First-principles data

crystal, space group, system, functional, remark, result, experiment
Ir₆Tm₅Zr, No. 65, -, r²SCAN, 4f moments left out, net magnetization 0.00 μ_B/atom, -
Ba₈Nb₄O₂₄Ti₃, No. 156, -, r2SCAN+rVV10, -, ΔH_f -3.34 eV/atom, -
A-type La₂O₃, -, -, "r2SCAN, of the electrons alone, at long wavelengths", -, Δn 0.028; refractive index n 2.110, "refractive index = 2.03 (at 589 nm, only one index listed)"
CuGa5O8, F-43m, -, HSE06, -, calculated VBM–CBM gap 0.43 eV, -
BaMg11Al, C2/m, interstitial H, r²SCAN, -, binding energy E_b of one inserted H atom 0.16 eV; excess volume of the cell with one added H atom over the pristine cell 1.6 Å3; M_tot(host cell + one H atom) − M_tot(host cell) 0.00 μ_B, -
Co2Si-type GeNi₂, -, -, r²SCAN, -, elastic shear modulus 48 GPa; elastic modulus 133 GPa, -
double perovskite O₆SbScSr₂, No. 14, -, r²SCAN, -, elongation ratio of the Wulff shape 1.01; flatness of the Wulff construction 1.03; relative area of the most exposed facet family in the Wulff construction 30 %; area-weighted mean surface energy from the Wulff construction 1.403 J m-2; ΔE_f (5 nm particle) -2.817 eV/atom; ECS sphericity 0.93, -
Mo₂O₁₁V₂, No. 166, -, r2SCAN+rVV10, -, ΔH_f -2.17 eV/atom, -
fluorite-type CoSi₂, -, without spin polarization, r²SCAN, -, mass per unit volume 5.09 g cm⁻³; atomisation energy per atom 5.09 eV/atom; DOS at E_F 0.318 per eV per atom, "CoSi2 (Fm-3m): density = 4.96 g/cm³ (X-ray), cohesive energy = 341.1 kcal/mol (latent heat of sublimation)"
Ag₂Ba₂HfSe₅, No. 12, -, DD-RSH-CAM with spin-orbit coupling, -, calculated VBM–CBM gap 1.07 eV, -
Ga₂Mg₂O₅, No. 57, -, r²SCAN, -, mean atomic volume 10.3 Å³ per atom, -
Fe₃Pd₁₃, No. 229, -, r²SCAN, -, mean atomic volume 14.5 Å³ per atom, -
Bi2Al4O9, Pbam, neutral O vacancy, r²SCAN, -, change in total supercell magnetisation on introducing a vacancy 0.00 μ_B, -
BiCu2O4, I41/a, (211) surface, r2SCAN+rVV10, -, ionization potential (IP) 5.43 eV, -
C₂N₂O₂Sr, No. 161, -, r²SCAN, -, net magnetization 0.00 μ_B/atom, -
AsSSi, No. 52, -, optB86b-vdW, -, mass per unit volume 3.26 g cm⁻³; ΔE vs. competing phases -5 meV/atom, -